[harmonic transition-state theory on optB88-vdW//rev-vdW-DF2] surface reaction Mo((CH3)3CN)(NH)(ads) → Mo(NH)(ads) + (CH3)3CN(ads) on Mo/N-terminated β-Mo2N(001) (remark: the same calculation in rev-vdW-DF2 missed its lab check on barriers; the program warned about an electronic state; only an estimate, as no saddle converged): log10 of the forward rate constant in s⁻¹ (200 °C) = -1.8, log10 of the forward rate constant in s⁻¹ (300 °C) = 0.7, log10 of the forward rate constant in s⁻¹ (400 °C) = 2.5, log10 of the backward rate constant in s⁻¹ (300 °C, per site at unit coverages) = 10.2
[r2SCAN-D4//PBE0-D3(BJ)] gas-phase reaction AlMe2(SiH3) → AlMe2 + SiH3 (remark: not checked against measurements): bond dissociation enthalpy at 298 K = 273.0 kJ/mol
[r2SCAN+rVV10] low-cristobalite SiO2(101) (single-silanol coverage: 4.9 nm⁻²), band of the O-H stretch of OH bonded to Hf (the 3rd highest in wavenumber of 3 such; one mode per cell) at the reacting site before the step Hf-O-H* + SiH3(NiPr2) → Hf-O-SiH3* + HNiPr2 (earlier: HfCl4 binds at O-H and loses Cl as HCl, then H2O replaces the grafted group's Cl with OH, releasing HCl (three times)), in-plane cell area of 1.6 nm² (remark: not checked against measurements): infrared intensity (per cell, field normal to the surface) = 20 km/mol
[r2SCAN ΔSCF on r2SCAN+rVV10 geometries] clean monoclinic HfO2(-111) slab, N atom (in C2H6N; bonded to 2 C, and to 2 Hf of the surface) of the adsorbed product of the step SiMe3(NMe2) → SiMe3* + NMe2*, surface coverage 0.76 nm⁻² (remark: not checked against measurements; the product may have lower forms): core-level N 1s binding-energy shift (relative to N bonded to 2 C and Si in gaseous SiMe3(NMe2)) = -0.86 eV, initial-state part of the N 1s shift (relative to N bonded to 2 C and Si in gaseous SiMe3(NMe2)) = 0.90 eV, final-state (screening) part of the N 1s shift (relative to N bonded to 2 C and Si in gaseous SiMe3(NMe2)) = -1.76 eV
[HSE06 on r2SCAN geometries] non-crystalline In–Ga–Zn oxide with [In]:[Ga]:[Zn] = 1:1:2, O atom (bonded to 2 In and 2 Zn; 3.58 Å from the defect) at interstitial H (charge -1; as a hydroxyl; nearest metals Zn at 2.6 Å, Zn at 2.6 Å, Ga at 2.6 Å, Ga at 2.6 Å and In at 2.9 Å) (remark: such values missed their lab check; a learned potential made the glass; metals trap two of the electrons, and in HSE06 such forms are almost never as stable as charge +1; includes a lasting rearrangement of the glass): quadrupole coupling C_Q of ¹⁷O = 4.21 MHz
[BEEF-vdW on rev-vdW-DF2 geometries] pristine (100) facet of Cu, ordered monolayer of the thiol C10H5F17S (R-SH → RS* + ½ H2, R = 1H,1H,2H,2H-perfluorodecyl), 3.16 molecules per square nanometre, with 1 in the computational cell (remark: not checked against measurements; without the metal adatoms that real thiolates bind): reaction energy per molecule (from the uncoated surface and the gas, negative if favourable) = -1.86 eV
[CCSD(T)//PBE0-D3(BJ)] gas-phase reaction CoCp(chd) → Co(chd) + Cp, chd: 1,3-cyclohexadiene (remark: not checked against measurements; a ground state's spin is unsure; a large T1 diagnostic): bond dissociation enthalpy at 298 K = 501.2 kJ/mol
[r²SCAN] Li/Zr co-substituted wurtzite GaN with cation-site fractions of 4.17% Li and 8.33% Zr, zero external stress, single Ga42Zr4Li2N48 SQS cell, concerted ferroelectric switching via layered hexagonal geometry (remark: the same calculation in r2SCAN+rVV10 missed its lab check; real films switch at far lower fields): intrinsic coercive field from the path's steepest slope (forward) = 31.7 MV/cm, intrinsic coercive field from the path's steepest slope (backward) = 30.5 MV/cm
[detailed balance with unit sticking on optB88-vdW//rev-vdW-DF2] Al(C2H5)2(dmap) adsorbed on Al-terminated θ-CuAl2(001), dmap: 1-dimethylamino-2-propoxide (remark: the same calculation in rev-vdW-DF2 missed its lab check on binding energies): log10 of the desorption rate constant in s⁻¹ (200 °C) = -1.0, log10 of the desorption rate constant in s⁻¹ (300 °C) = 2.5, log10 of the desorption rate constant in s⁻¹ (400 °C) = 4.8
[transition-state theory on r2SCAN+rVV10] clean (0001) surface of ruthenium, tetrakis(dimethylamido)hafnium adsorbed on a full inhibitor layer of hexafluoroacetylacetone (enol) (bound by Hhfac → C5HO2F6* + ½ H2; 2.5 per nm²), less one molecule per cell,, A = 1.57 nm² per cell (remark: not checked against measurements; with estimated vibrations): Arrhenius activation energy of molecular desorption (250 °C) = 1.80 eV, log10 of the prefactor of molecular desorption in s⁻¹ (250 °C) = 23.6, log10 of the rate constant of molecular desorption in s⁻¹ (150 °C) = 2.1, log10 of the rate constant of molecular desorption in s⁻¹ (250 °C) = 6.2, log10 of the rate constant of molecular desorption in s⁻¹ (350 °C) = 9.0
[harmonic transition-state theory on rev-vdW-DF2] the reaction CH2NH* → CH2* + NH* on Si-terminated Mo3Si(110) (remark: this method missed its lab check on barriers): log10 of the forward rate constant in s⁻¹ (200 °C) = -0.6, log10 of the forward rate constant in s⁻¹ (300 °C) = 1.9, log10 of the forward rate constant in s⁻¹ (400 °C) = 3.6, log10 of the backward rate constant in s⁻¹ (300 °C, per site at unit coverages) = -0.9, log10 of the reaction probability per collision from the gas (300 °C) = -1.7
[HSE06 on r2SCAN geometries] gallium sesquioxide (space group C2/m), shear displacement by [010] across the (001) plane, interplanar spacing at the slip plane 0.72 Å, lattice parameters b < c < a (remark: not checked against measurements): unstable stacking fault energy (also relaxed sideways) = 427 mJ/m²
[ωB97M-V//ωB97X-D3(BJ)] TaF2(NH2) → TaF(NH2) + F (gas phase) (remark: not checked against measurements; a ground state's spin is unsure): bond dissociation energy at 0 K = 6.52 eV
[LDA] t-Hf0.5Zr0.5O2:La (P42/nmc) with 6.25% La on the cation sublattice and 1.56% charge-compensating V_O on the O sublattice, epitaxial constraint: polar phase (111), biaxial strain +1%, orientation of lowest energy for this phase, 1 SQS, Hf15Zr15La2O63 (remark: the same calculation in r2SCAN+rVV10 missed its lab check; the tetragonal cell is distorted, and is tetragonal only on average): mean static permittivity (at fixed strain) = 35.4, static permittivity normal to the film (at fixed strain, with its fourfold axis at about 55° to the film's normal) = 27.8, lowest principal static permittivity (at fixed strain) = 22.4, middle principal static permittivity (at fixed strain) = 34.5, highest principal static permittivity (at fixed strain) = 49.2
[ωB97M-V/SMD//B3LYP-D4 with no outer waters] aqueous conversion of H3P2O7⁻ (singlet, protonated at phosphoryl O ×3) to H3P2O7⁻ (singlet, closed by a hydrogen bond from an acidic OH to another of its oxygens, protonated at phosphoryl O ×3), ligand, in any protonation state: pyrophosphate (remark: not checked against measurements): standard Gibbs energy change at 25 °C = -11.1 kJ/mol
[r²SCAN] zinc-blende cadmium monosulfide (space group F-43m), Zr-for-Cd substitution: distance from the Zr atom to its nearest neighbour, S (charge +1) = 2.49 Å, displacement of the Zr atom from the lattice site (charge +1) = 0.05 Å
[CCSD(T)//PBE0-D3(BJ)] gas-phase reaction TeCl2 + NH3 → TeCl(NH2) + HCl (remark: not checked against measurements): reaction enthalpy at 298 K = 28.1 kJ/mol
[PBE0-D3(BJ)] gas-phase reaction Zn(C2H5)Cl → Zn(C2H5) + Cl (remark: not checked against measurements): reaction enthalpy at 298 K = 445.4 kJ/mol, reaction entropy at 298 K and 1 bar = 134 J/(mol K)
[RPBE] [1-10] asymmetric tilt grain boundary Σ11 (995)//(-3 -3 13) of fcc iridium (remark: the same calculation in r2SCAN missed its lab check): grain boundary energy = 1.236 J/m²
[PBE0-D3(BJ)//ωB97X-D3(BJ)] the gas-phase ion-pair formation e⁻ + Ru(C2Me2)(CO)4 → Ru(CO)4⁻ + MeC≡CMe⁺ + e⁻, C2Me2: 2-butyne (remark: not checked against measurements): thermochemical threshold energy at 0 K = 8.30 eV
[DD-r2SCAN] MgO (space group Fm-3m), Li on Mg's site, in its lowest form at each charge (remark: not checked against measurements): transition level above valence band (0/-1) = 1.40 eV, pressure coefficient of the transition level's height above the valence band (0/-1) = -3 meV/GPa, pressure coefficient of the transition level's depth below the conduction band (0/-1) = 68 meV/GPa; vs experiment: MgO (Fm-3m): defect level above the valence band 0.6 eV (for Li, acceptor on Mg site, hole release energy)
[HSE06 on r2SCAN geometries] amorphous In-Ga-O with In:Ga = 2:1, Ga atom (bonded to 4 O at 1.83 to 1.94 Å), sample 1, generated by quenching, no defect introduced (remark: such values missed their lab check; a learned potential made the glass): quadrupole coupling C_Q of ⁷¹Ga = 20.1 MHz
[PBEsol on r2SCAN+rVV10 geometries] substitutional Al_Hf defect at the (100) 180° domain wall of Pca2_1 Hf0.5Zr0.5O2, with the tetragonal pattern reversed and the polar layers in register, cations ordered in planes that alternate along c, charge -1, defect at (0, 0, 0) of the non-polar parent's cell, one defect per 51 Å² of wall (remark: not checked against measurements; the wall slides freely from some places; the wall is held partway through a step, so it depends on the defects' spacing; uncorrected for its images' field, which can attract the wall): binding energy to the wall (positive if they attract) = 0.256 eV
[RPBE//r2SCAN+rVV10] otherwise H-covered Si(001)-2×1, reaction BCl3(g) → BCl2* + Cl* (dissociative adsorption) at the two atoms of one dimer (bare Si and bare Si), 2.36 nm² cell (remark: not checked against measurements): reaction energy (from the separated reactants to the product) = -1.64 eV